First-principles data

compound, space group, functional, remark, relative energy vs. the sphalerite-type polymorph [meV/atom]
B1 MgTe, -, DFT (PBEsol), -, -2.47
rock-salt MgSe, -, RPA@r2SCAN, -, -4.77
SiGe, P-6m2, HSEsol, doubtful: it includes the strain energy of another functional's geometry, 9.18
CdO, Fm-3m, r2SCAN meta-GGA, -, -94.02
2H-GaSb, -, DFT-LDA, -, 13.06
NiAs-type BeTe, P63/mmc, MACE-MPA-0 (machine-learned potential), -, 473.6
GaP, No. 187, RPA@r2SCAN, -, 664.2
CdSe, No. 194, r2SCAN meta-GGA, doubtful: it includes the strain energy of another functional's geometry, 139.8
ZnSe, No. 225, HSE06 hybrid DFT, doubtful: it includes the strain energy of another functional's geometry, 329.7
InP, No. 136, WC, doubtful: it includes the strain energy of another functional's geometry, 71.10
NiAs-type AlAs, No. 194, RPA@r2SCAN, -, 308.1
BAs, No. 225, RPA@r2SCAN, -, 1026
NaCl-type GaAs, -, RPA@r2SCAN, doubtful: it includes the strain energy of another functional's geometry, 403.8
2H-AlP, -, AM05, doubtful: it includes the strain energy of another functional's geometry, 2.23
rock-salt ZnO, Fm-3m, DFT (PBEsol), -, 103.4
bromellite (BeO), -, DFT (PBEsol), -, -7.01
wurtzite BeSe, -, RPA@r2SCAN, -, 4.29
BP, R-3m, WC, -, 105.3
wurtzite HgS, -, PET-MAD-S 1.6+D3(BJ) (machine-learned potential), -, -1.09
wurtzite AlSb, -, AM05, -, 7.43